First-principles data

[HISS + transition-state theory with a kT/h prefactor] normal Ga-O bond in the near-interface region of SiO2 on the polar faces of GaN, 0.0 Å into the GaN from interface 1, the Ga face, (0001), of GaN against SiO2, total charge 0, reaction: Ga-O + H2 → Ga-H + H-O (remark: one path at one site in one model; an end point may not be fully relaxed; not checked against measurements): zero-point-corrected log10 of the reverse reaction rate in s⁻¹ at 125 °C = 0.6, zero-point-corrected log10 of the reverse reaction rate in s⁻¹ at 400 °C = 5.9
[PBEsol on HSE06 geometries] monoclinic Ga2O3, Se replacing O, charge state +1, total spin 1/2, O site with CN = 3 (avg. O–Ga 1.91 Å), point group ≈ C1 (remark: this charge is never the stable one): integrated spin density summed over all Ga sites = 0.06 electrons, integrated spin density summed over all O sites = 0.47 electrons, integrated spin density summed over all Se sites = 0.48 electrons
[transition-state theory on rev-vdW-DF2//r2SCAN+rVV10] Ru(10-10) whose terrace holds 4.4 F atoms per nm², etch step *RuF2 + *F → RuF3(g) (the Ru is an adatom, and takes F from the terrace), 0.92 nm² surface cell (remark: not checked against measurements; its electronic state is in doubt; r2SCAN+rVV10's magnetism here may be an artefact; the products lie above the transition state): base-10 logarithm of the rate constant over the barrier, in s⁻¹, at 25 °C = 11.3, base-10 logarithm of the rate constant over the barrier, in s⁻¹, at 250 °C = 12.0, base-10 logarithm of the rate constant over the barrier, in s⁻¹, at 600 °C = 12.3
[rev-vdW-DF2] amorphous SiO2 with 4.1 OH per nm², band of the antisymmetric C-H stretch of CH3 bonded to O (6 modes per cell) at the reacting site before the step O-H* + O-Hf(OMe)3* → (O)2Hf(OMe)2* + MeOH (earlier: Hf(OMe)4 monomer binds at O-H and loses OMe as MeOH), 1.5 nm² cell (remark: one small patch, and a learned potential made the glass): average bond length for the stretching mode = 1.104 Å
[LDA] layered hexagonal (held flat) GaN with Sr on 16.7% of the cation sites and Ge on 16.7% of the cation sites, stress-free, one quasi-random Ga32Sr8Ge8N48 cell (remark: not checked against measurements): total energy difference with respect to the wurtzite phase = 420.3 meV per formula unit
[r²SCAN] InP [P6_3mc, #186], WZ, [2-1-10] tension, other σ_ij = 0: E (small strain) = 93 GPa
[r2SCAN with a full core hole] amorphous In-Ga-Zn oxide (In:Ga:Zn = 2:3:1), O atom (neighbours Ga at 1.80 Å (which has 4 O), Ga at 1.89 Å (4 O), Zn at 2.14 Å (5 O)), defect-free, quenched sample 7, 1 eV broadening, energy scale calibrated to ZnO's measured peak (remark: such values missed their lab check; a learned potential made the glass): oxygen K-edge XAS onset (0.25 Mb cross-section threshold) = 532.14 eV, O K-edge XAS centroid (528–548 eV) = 538.57 eV, location of the 1st of 3 maxima in the O K-edge absorption cross-section = 534.4 eV, O K-edge NEXAFS peak energy (2nd peak out of 3) = 537.6 eV, energy of the 3rd of 3 absorption maxima at the oxygen K edge = 545.2 eV
[HSE] GaN, defect pair of Mn replacing Ga and the Ga vacancy, charge -2, spin 3/2, about Cs symmetry, nucleus: N with 1 Mn at 1.72 Å and 2 Ga at 1.94 Å, 1.72 Å from the atom with the most spin (remark: may be spin-contaminated): p-orbital spin population in the atom's PAW sphere = -0.274 electrons
[LAK on r2SCAN geometries] non-crystalline Ga-Zn oxide of metal composition Ga:Zn = 1:1, metal with a share of the trapped electrons at interstitial H (charge -1; with two electrons trapped on metals) (remark: such values missed their lab check; a learned potential made the glass; some sites may ionize in a larger cell; most sites include a lasting rearrangement of the glass): absolute ⁷¹Ga C_Q (mean of 38 sites where that metal is Ga) = 27.2 MHz, lower end of the range of unsigned ⁷¹Ga quadrupole couplings C_Q at 38 such gallium sites = 10.5 MHz, maximum absolute ⁷¹Ga quadrupolar coupling constant C_Q among 38 sites where that atom is Ga = 43.5 MHz, standard deviation (1σ) of the magnitude of the ⁷¹Ga quadrupolar coupling constant C_Q over 38 sites where that atom is Ga = 7.1 MHz
[HSE06 ΔSCF on r2SCAN geometries] AlN, defect pair of B replacing Al and Ga replacing Al, charge 0, atom: B with 4 N at 1.66 to 1.69 Å, part of the defect (remark: such values missed their lab check, which had only other elements): B 1s core-level binding energy shift relative to substitutional B on the Al site in charge state 0 = -0.02 eV
[HSE06 on r2SCAN geometries] bismuth-doped diamond (Fd-3m, 1.56% of C sites substituted, 2.8×10²¹ cm⁻³), periodically repeated neutral dopants, lattice constants fixed at the undoped r2SCAN values, no SOC (remark: this method missed its lab check): calculated dopant-induced band-gap change ΔE_g between host-derived band edges = -0.593 eV
[RPBE//rev-vdW-DF2] H2 adsorbed on Mo(110) precovered with 1.7 PhMe per nm², 1.75 nm² cell (remark: the search may have missed a lower arrangement of the layer; a rough estimate, and no saddle): penetration barrier through the adlayer, relative to the gas-phase molecule = 0.31 eV
[rev-vdW-DF2] (0001) face of beta-Si3N4 carrying 6.0 NH2 sites and 6.0 NH sites per nm², band of the antisymmetric Si-N stretch of NH bonded to two Si (one mode per cell) at the reacting site after the step N-H* + SiH3(NiPr2) → N-SiH3* + HNiPr2, cell area 1.5 nm² (remark: the product may have lower forms): average bond length for the stretching mode = 1.725 Å
[r2SCAN+rVV10] unsaturated bond on a Si atom bonded to three other Si atoms, close to the interface of HfO2 on Si(001), 0.6 Å into the Si from interface 1, the upper (001) face of Si against HfO2, total charge 0, reaction: Si• + HCl → Si-Cl + H (remark: one path at one site in one model; the bonds that change differ from those named; the released atom ends up bonded, not free; not checked against measurements): initial-state energy, E_IS, with the lone neutral dangling bond and HCl in the gas phase as the energy zero = 0.76 eV, energy change from the isolated neutral dangling bond and gaseous HCl to the final state = -0.65 eV
[DD-PBE0 on HSE06 geometries] rutile SnO2, Au replacing Sn, charge -1, spin 1, about D2h symmetry, nucleus: O with 2 Sn at 2.02 Å and 1 Au at 2.16 Å, 2.16 Å from the atom with the most spin, mean of 4 alike (remark: the ground state is unsure): ¹⁷O isotropic hyperfine coupling constant = -48.2 MHz, A_dip(¹⁷O) (A∥ = A_iso + 2A_dip) = -12.8 MHz, eQV_zz/h at the ¹⁷O nucleus = 7.57 MHz, site spin magnetisation (Voronoi-cell integration) = 0.152 electrons
[RPBE on r2SCAN+rVV10 geometries] a shorted capacitor of tetragonal (P4mm) PbZr0.5Ti0.5O3 (001) between V(001) electrodes, 16 cation planes thick, ending in (Zr,Ti)O2 below and PbO above, ordered alloy, bcc V strained to fit the film, single domain, polarized toward the top interface (remark: not checked against measurements; the electrode is strained by up to 5.3%; a band edge is near the Fermi level in r2SCAN+rVV10, so carriers may spill into the film): out-of-plane electric field in the film (negative when opposite to the polarization) = 1.3 MV/cm
[r²SCAN] non-crystalline Ga-Zn oxide of metal composition Ga:Zn = 1:2, Zn atom (with a share of the trapped electrons; neighbours O at 1.90 and 2.13 Å; nearest metal Zn at 2.38 Å; 1.71 Å from the defect) at an O vacancy with one H 4.0 Å away (charge -1; as H on metal; the missing O was bonded to 1 Ga and 2 Zn; the metals nearest to the vacant site are Zn at 1.4 Å, Zn at 1.7 Å, Ga at 2.1 Å, Ga at 3.1 Å and Zn at 3.2 Å) (remark: a learned potential made the glass; metals trap two of the electrons, and in HSE06 such forms are almost never as stable as charge +1): change in s-orbital occupation in the atomic sphere relative to the same atom in the defect-free structure = 0.14
[ωB97X-D3(BJ)] gas-phase abstraction Rh(EtCp)(cod) + OH → Rh(cyclo[C(CH2CH2)CHCHCHCH])(cod) + H2O, cod: 1,5-cyclooctadiene: length of the newly formed O–H bond in the second product = 0.96 Å, second-product Mayer bond order for the newly created O–H bond = 1.00, net charge on O in the second product from Hirshfeld population analysis = -0.33 e
[ωB97X-D3(BJ)] gaseous TaH2Cp2Cl: dipole moment = 5.29 D
[PBEsol ΔSCF on r2SCAN+rVV10 geometries] bare monoclinic ZrO2(-111), surface O atom (bonded to 2 Zr, and to Ti of the adsorbate; 0.1 Å above the adsorbate-free surface's top heavy atom) beside intact adsorbed TiCl4, coverage 0.75 per nm² (remark: its lab check passed, but had no case like this): O 1s BE (vs. E_vac of the adsorbate-free surface, one-point calibration to experiment) = 536.13 eV, O 1s binding energy shift relative to the substrate peak = 0.79 eV
[HSE] adsorbed Cl atom on free-standing monolayer 2H-WS2 under 2% biaxial compressive strain (remark: such sites, shapes and spins missed their lab check): net spin magnetic moment (q = +1) = 0.0 μ_B, shortest Cl–S interatomic distance at charge +1 = 2.00 Å, Cl height above the top atomic layer in charge state +1 = 1.90 Å, Bader charge on Cl (q = +1) = -0.13 e, net spin magnetic moment (q = 0) = 1 μ_B, shortest Cl–S interatomic distance at charge 0 = 2.49 Å
[r2SCAN ΔSCF] m-HfO2(010) with TiN(001) top and bottom electrodes and 3.7 additional O atoms per nm², N atom (bonded to 5 Ti at 2.04 to 2.11 Å; 2.2 Å from the defect's centre; 4.2 Å into the electrode from the electrode's other outer plane) at a Ti vacancy (4.2 Å into the electrode from the electrode's outer plane) in a stack (remark: atoms' shifts narrowly missed their lab check; one small model of the interface): ΔBE (N 1s, same atom, with defect minus without) = -0.59 eV
[RPBE on r2SCAN geometries] clean Si(100) surface with the p(2×2) buckled-dimer reconstruction, one impact of a neutral 50 eV Ar atom, incident at 55° from the normal, on a line that passes 1.52 Å from Si 0.7 Å below the top and 1.34 Å from Si 1.4 Å below the top, slab at 0 K, at the moment of the greatest force on the projectile (remark: not checked against measurements; one trajectory, not a mean): E_pot relative to the resting slab plus the isolated projectile = 22.69 eV
[HSE] α-As2Te3 [C2/m, #12], Co interstitial, chemical potentials referenced to the elemental phases (remark: a lower state may be missing; a hybrid suits this metal reservoir poorly; not checked against measurements): defect formation energy at mid-gap = 0.10 eV, favored charge state for the Fermi level at the gap center = 2 e, formation energy (charge +2, Fermi level at VBM) = -0.63 eV, formation energy (charge -1, Fermi level at VBM) = 0.79 eV